LDA on r2SCAN+rVV10 geometries predicts that a shorted FeCAP made of (001)-oriented Pca21 Hf₀.₅Zr₀.₅O₂ and Mo(110) electrodes (8 cation planes thick, ordered alloy, bcc Mo strained to fit the film, abrupt single-domain model, polarization counted from cubic fluorite, with La in place of all the outermost cations and 1/2 O removed for each outermost cation at its top interface, at the bottom electrode) (remark: the same calculation in r2SCAN+rVV10 missed its lab check; includes any change in the interface's bonding) has a switching-induced shift of the electron injection barrier (P away from minus toward the electrode) of 0.10 eV.
r2SCAN+rVV10 gives a wurtzite-phase Al₀.₆₇Sc₀.₃₃N(0001) layer between two molybdenum (110) contacts held at the same potential (8 cation planes thick, ordered alloy with zigzag chains of the rarer cation, bcc Mo strained to fit the film, abrupt single-domain model, with Ta in place of the metal of the electrode's first plane at its top interface, at the top electrode) (remark: this method missed its lab check; includes any change in the interface's bonding) a switching-induced shift of the electron injection barrier (P away from minus toward the electrode) of -0.72 eV and a λ_eff of -0.029 angstrom.